Simulation summary

| crystal | space group | case | theory | remark | result |
|---|---|---|---|---|---|
| Ca2(Se2O5)(SeO3) | P-1 | O vacancy, site 2i at 0.25 0.07 0.96, in the growth that favours it most | r²SCAN with HSE06 band edges | further charges may be stable | formation energy in the +2 charge state with the Fermi level at the valence band maximum -2.12 eV; formation energy in the +1 charge state with the Fermi level at the valence band maximum -0.80 eV; formation energy in the 0 charge state with the Fermi level at the valence band maximum 1.27 eV |
| antarcticite (CaCl2·6H2O) | - | (10-10) face, outermost layer H, subsurface ClH2 | r²SCAN+rVV10 | - | surface energy 0.3 J/m^2 |
| MgO | Fm-3m | F on O's site next to N on O's site | r²SCAN | F_O–N_O(+4) may not be converged | transition level (2+/4+) above Ev -1.02 eV |
| NiW0.625Mo0.375O4 | P2/c, no. 13 | random alloy | r²SCAN+U | - | average W–O bond length 1.94 Å; average Mo–O bond length 1.94 Å |
| Sn3In4O12 | P1, no. 1 | In_Sn, 1a position (0.26, 0.08, 0.54), optimal growth conditions for forming this defect | r²SCAN with HSE06 band edges | - | formation energy with the Fermi level at midgap 1.17 eV |
| HgCu2SiSe4 | I-42m, no. 121 | (1 0 1) face, outermost layer half a plane of Hg, subsurface Se, from the bulk band edges | HSE06 | - | ionization potential (IP) 5.4 eV |
| bixbyite In2O3 | Ia-3 | vacancy of In next to interstitial F | r²SCAN | v_In–F_i(-2) can rearrange into a lower defect; the host may rearrange around v_In–F_i(-2); v_In–F_i can rearrange into a lower defect; F_i can rearrange into a lower defect | association energy for (V_In–F_i)^2- formed from V_In^1- + F_i^1- (energy cost of separating the pair) 0.43 eV |
| ScYSe3 | C2/m, no. 12 | Br_Se, on the 4i (0.25, 0, 0.74) site | r²SCAN+rVV10 with HSE06 band edges | - | donor level (0/1+) above Ev 1.43 eV; donor level (0/1+) below Ec 0.01 eV |